crystal & symmetry & system & method & remark & result \\
\hline
gas-phase reaction HCl + Si(O)(OSiH3)2 → SiCl(OH)(OSiH3)2 & - & second reactant: a molecular model of a silanone, which is an Si=O; surface modeled: silica & ωB97X-D3(BJ) & - & separation in the product of the hydrogen and chlorine atoms whose bond was cleaved 3.31 Å; Mayer bond order (MBO) of the cleaved H–Cl bond in the product 0.00; newly formed H–O bond distance in the product 0.96 Å; Mayer bond order between the newly bonded H and O atoms in the product 0.93; newly formed Si–Cl bond distance in the product 2.06 Å; Mayer bond order between the newly bonded Si and Cl atoms in the product 1.12 \\
amorphous Si3N4 with 4.3 NH2 and 4.3 NH per nm² & - & reaction N-H* + Hf(NMe2)4 → N-Hf(NMe2)3* + HNMe2 (first ligand exchange), 1.16 nm² cell & r2SCAN+rVV10 & one patch of a glass that a learned potential made & transition-state interatomic distance of the H–N bond made in the reaction 1.33 Å; transition-state interatomic distance of the Hf–N bond made in the reaction 2.37 Å; TS bond length of the N–H bond that is cleaved 1.27 Å; TS bond length of the Hf–N bond that is cleaved 2.23 Å; lower bound on ν$_{imag}$ at the transition state 1086 cm^-1 \\
NO adsorbed on Si(111), with one H on each top Si atom & - & coverage 0.87 per nm², reacted: its N on 2 Si, inserted into a surface bond, and in the surface 1 Si-Si bond opened & RPBE-D3//r2SCAN+rVV10 & not checked against measurements; other products may be lower & reaction energy for chemisorption from the gas, with reaction at the surface (negative = exothermic) -0.01 eV \\
In on As's site near the interface of Al2O3 on In-terminated InAs(001) & - & 5.1 Å into the InAs from interface 1, the upper cation-terminated (001) face of InAs against Al2O3, at a site bonded to 4 In & HISS & one site in one model; one charge is only metastable; the same calculation in HSE06 missed its lab check & -1/-2 CTL relative to the InAs VBM 1.04 eV \\
amorphous InGaZnO_x (In/Ga/Zn molar ratio 1/3/2) & - & Ga atom (bonded to 4 O; to 5 O without the defect; 3.61 Å from the defect) at an O vacancy holding two H (charge 0; as two H on metals; the missing O was bonded to 2 In, 1 Ga and 1 Zn; nearest metals In at 1.6 Å, Ga at 1.8 Å, Zn at 2.7 Å, In at 3.3 Å and Ga at 3.8 Å) & r2SCAN & not checked against measurements; a learned potential made the glass; the structure isn't a minimum in HSE06; includes a lasting rearrangement of the glass; with the core hole its sign may differ & initial-state gallium 1s core-electron binding energy minus its mean value in the film without defects -0.41 eV; initial-state Ga 1s core-level binding energy shift relative to the same atom in the defect-free structure 0.11 eV \\
isolated slab with 3 metal-atom layers built from bulk antipolar Pbca HfO$_2$ in the (211) orientation & - & clean slab, indexed to a 10.0 × 5.2 × 5.0 Å bulk cell & r2SCAN+rVV10 & not checked against measurements & surface energy per unit area (mean of both faces) 1.6 J m⁻²; energy with respect to the bulk monoclinic (P21/c) phase 787.0 meV per cation; polymorph energy of the bulk from which the slab was cut, measured from the monoclinic (P21/c) bulk 24.0 meV per cation; absolute electrostatic potential energy difference between the vacuum regions on either side of the slab 0.00 eV \\
Sc/Cl co-substituted anatase TiO$_2$ with 1 Sc on the Ti sublattice and 1 Cl on the O sublattice per 8 f.u. & - & most stable configuration found, fully relaxed cell, P1 symmetry & r2SCAN+rVV10 & not checked against measurements & shortest lattice parameter 3.807 Å; intermediate unit-cell length 3.894 Å; longest cell parameter 9.662 Å; formula unit volume V$_{fu}$ 35.81 Å^3; Δr$_{max}$ from ideal atomic positions 0.86 Å \\
Sn$_2$Y & Cmcm, no. 63 & r2SCAN cell and atomic positions, with b > a > c & HSE06 & - & Sharvin conductance per unit area through the (111) plane 0.482 ×10¹⁵ S/m² \\
an O vacancy in amorphous In-Ga-Zn oxide (In:Ga:Zn = 3:2:1) & - & mean over O sites bonded to 1 In + 2 Ga & r2SCAN & a learned potential made the glass; not checked against measurements & energy relative to the mean O site, charge state +2 0.08 eV \\
wurtzite gallium nitride & P6$_3$mc, no. 186 & nearest-neighbor B$_\text{Ga}$–F$_\text{i}$ pair, charge -1, atom: F with 1 B at 1.37 Å, part of the defect & r2SCAN & - & ground-state partial charge on fluorine from Bader analysis -0.90 e \\
the reaction WOF4* + Zn* → WOF3* + ZnF* on W(110) & - & - & harmonic transition-state theory on rev-vdW-DF2 & this method missed its lab check on barriers; only an estimate, as no saddle converged & log10(k$_{rev}$/s⁻¹) at 300 °C, per site at unit coverages 8.4 \\
hydroxylated α-cristobalite SiO$_2$(101) (4.9 single silanols/nm²) & - & MoO2Cl2 adsorbed on a full inhibitor layer of (dimethylamino)trimethylsilane (bound by SiMe3(NMe2) + H* → SiC3H9* + C2H7N; 2.5 per nm²), less one molecule per cell,, 1.63 nm² supercell, gas pressure 10 Pa & transition-state theory on rev-vdW-DF2//r2SCAN+rVV10 & not checked against measurements; with estimated vibrations & lg θ$_{eq}$ for molecular adsorption at 400 °C, with no reactions considered -9.7 \\
gaseous GeCl2(NMe2) & - & name: dichloro(dimethylamido)germanium & ωB97X-D3(BJ) & - & centre-to-ligand Ge–Cl distance 2.168 Å; Ge–N distance 1.833 Å; Cl–Ge–Cl valence angle 107 °; angle subtended at Ge by Cl and N 105 ° \\
O vacancy with Mg in place of Hf beside it near the interface of amorphous HfO2 on amorphous InGaZnO4 & - & 0.0 Å from interface 1 on the amorphous HfO$_2$ side & r2SCAN & one site in one model; one charge is only metastable; includes a wider rearrangement of the stack; the same calculation in HSE06 missed its lab check & E$_t$ − E$_v$ (0/-1), a-InGaZnO$_4$ 4.25 eV; E$_t$ − E$_v$ (0/-2), a-InGaZnO$_4$ 3.28 eV; E$_t$ − E$_v$ (-1/-2), a-InGaZnO$_4$ 2.32 eV \\
SnPdLa & P$\bar{6}$2m, no. 189 & r²SCAN geometry & r2SCAN + Boltzmann transport with a constant relaxation time & this method missed its lab check on Hall coefficients for a constant mean free path; so anisotropic that a polycrystal's value can lie far from the mean & ordinary R$_H$ (B ∥ a, B → 0, 295 K) 6.85 ×10⁻¹⁰ m³/C; 295 K low-field ordinary Hall coefficient (B along c, electrons negative, holes positive) -24.6 ×10⁻¹⁰ m³/C; orientationally averaged weak-field ordinary Hall coefficient at 295 K -3.63 ×10⁻¹⁰ m³/C \\
amorphous In-Ga oxide (In:Ga = 1:5) & - & O atom (bonded to 1 In and 2 Ga; 2.65 Å from the defect) at an O vacancy holding one H (charge -1; as H on metal; the missing O was bonded to 1 In and 3 Ga; nearest metals Ga at 1.5 Å, Ga at 2.1 Å, Ga at 2.1 Å, In at 2.3 Å and In at 3.5 Å) & r2SCAN & such values missed their lab check; a learned potential made the glass; metals trap two of the electrons, and in HSE06 such forms are almost never as stable as charge +1 & ¹⁷O quadrupolar coupling constant C_Q 5.69 MHz; electric-field-gradient (EFG) asymmetry η 0.20 \\
the gas-phase reaction SiCl3(NiPr2) → SiHCl3 + iPrN=CMe2 & - & - & transition-state theory on r2SCAN-D4//PBE0-D3(BJ) & not checked against measurements & common logarithm of the unimolecular rate coefficient in the high-pressure limit (s⁻¹), 200 °C -15.2; common logarithm of the unimolecular rate coefficient in the high-pressure limit (s⁻¹), 300 °C -10.2; common logarithm of the unimolecular rate coefficient in the high-pressure limit (s⁻¹), 400 °C -6.7 \\
diamond-cubic Ge & Fd-3m & Os on Ge's site, net spin 0 μB at charge 0 and 1 μB at charge -1 & DD-r2SCAN & one charge would lose its carrier to a band; from an extrapolated curve; such values missed their lab check & energy released on relaxing charge state -1 from the equilibrium geometry of charge state 0 to its own 0.06 eV; Huang–Rhys factor on the q = -1 potential energy surface, starting from the q = 0 structure 6.3 \\
amorphous InGaZnO_x (In/Ga/Zn molar ratio 2/1/2) & - & O atom (neighbours Zn at 1.93 Å (which has 4 O), Zn at 2.02 Å (4 O), Zn at 2.05 Å (4 O), In at 2.26 Å (5 O); 3.93 Å from the defect) at an O vacancy holding one H (charge -1; as H on metal; the missing O was bonded to 3 In and 1 Ga; nearest metals Ga at 1.6 Å, In at 2.2 Å, In at 2.4 Å, In at 2.5 Å and Ga at 3.4 Å) & LAK ΔSCF on r2SCAN geometries & not checked against measurements; a learned potential made the glass; the structure isn't a minimum in HSE06; it may ionize in a larger cell; metals trap two of the electrons, and in HSE06 such forms are almost never as stable as charge +1; without the cell's charged background, about 0.2 eV higher per unit of positive charge & E$_B$(O 1s) − ⟨E$_B$(O 1s, defect-free film)⟩ -0.83 eV \\
4H-SiC & P63mc & Cd on Si's site, 4H polytype, hexagonal (h) Si site, charge -2, no free-carrier scattering, 1e20 defects/cm³, averaged over directions & PBEsol (partly with r2SCAN force constants) + T-matrix and Boltzmann transport & the same calculation in r2SCAN missed its lab check on dopants that give free carriers; the defect's scattering is probably a little low; from a small supercell, whose images affect the defect strongly & lattice thermal conductivity κ$_L$ at 300 K including only the force-constant perturbation of the defect 275 W m-1 K-1 \\
the reaction Ru(cyclo[C(CHCH3)CHCHCHCHCH])(chd)* → Ru(chd)* + cyclo[C(CHCH3)CHCHCHCHCH]* on Ru(10-11) & - & chd: 1,3-cyclohexadiene & harmonic transition-state theory on rev-vdW-DF2 & this method missed its lab check on barriers; no saddle, and the path may rise further & lg(k$_{fwd}$/s⁻¹) at 200 °C 9.8; lg(k$_{fwd}$/s⁻¹) at 300 °C 10.3; lg(k$_{fwd}$/s⁻¹) at 400 °C 10.6; log10(k$_{rev}$/s⁻¹) at 300 °C, per site at unit coverages 7.2 \\
surface reaction cyclo[C(CHCH$_2$)CHCHCHCHCH](ads) → cyclo[C(CHCH)CHCHCHCHCH](ads) + H(ads) on Mo(321) & - & - & harmonic transition-state theory on r2SCAN+rVV10//rev-vdW-DF2 & the same calculation in rev-vdW-DF2 missed its lab check on barriers & lg(k$_{fwd}$/s⁻¹) at 200 °C 5.8; lg(k$_{fwd}$/s⁻¹) at 300 °C 7.2; lg(k$_{fwd}$/s⁻¹) at 400 °C 8.1; log10(k$_{rev}$/s⁻¹) at 300 °C, per site at unit coverages 2.8; log10 of the reactive sticking coefficient at 300 °C 0.0 \\
transition state of the gas-phase reaction Hf(MeCp)2(CH3)2 + B(OH)(OSiH3)2 → Hf(OB(OSiH3)2)(MeCp)(CH3)2 + MeCpH & - & singlet path; second reactant: a molecular model of boron's hydroxyl; surface modeled: silica; MeCpH: 1-methylcyclopentadiene & ωB97X-D3(BJ) & - & Hf···C separation in the bond undergoing cleavage 2.63 Å; Mayer bond order (MBO) of the Hf–C bond being broken 0.69; H···O separation in the bond undergoing cleavage 1.25 Å; Mayer bond order (MBO) of the H–O bond being broken 0.30; forming Hf–O bond length 2.18 Å; Mayer bond order of the incipient Hf···O bond 0.43 \\
rutile SnO2 & P42/mnm & interstitial F & HSE06 & the guest may have taken a host atom's site; this charge state isn't settled & F–Sn nearest-neighbour bond length for charge +2 2.12 Å \\